Calculated properties

In₆AlP₄As₃ [R3m, #160], uniaxial strain ε = +0.5% along [0001] by DFT (PBEsol) → volume 26 Å³ per atom